bare α-quartz SiO2(0001), closed by siloxane bridges, etch step (*O)4Si + H2O(g) → (*O)3Si(OH) + *OH (H2O breaking the Si-O back bond), 1.44 nm² cell | transition-state theory on RPBE//r2SCAN+rVV10 (remark: r2SCAN+rVV10 missed its lab check on barriers; a higher saddle may lie on the way) | log10 of the rate of passage through the TS in s⁻¹ per free site from the gas-phase reactant at 1 Torr and 25 °C -51.5 | log10 of the rate of passage through the TS in s⁻¹ per free site from the gas-phase reactant at 1 Torr and 250 °C -28.8 | log10 of the rate of passage through the TS in s⁻¹ per free site from the gas-phase reactant at 1 Torr and 600 °C -16.7
InGaZnO4 quenched into the amorphous state at 3 K ps⁻¹, O atom (bonded to 1 In, 2 Ga and 1 Zn at 1.91 to 2.23 Å), defect-free, quenched sample 1 | r2SCAN meta-GGA (remark: such values missed their lab check; a learned potential made the glass) | ¹⁷O quadrupole coupling constant (C_Q) -2.88 MHz | quadrupolar asymmetry 0.80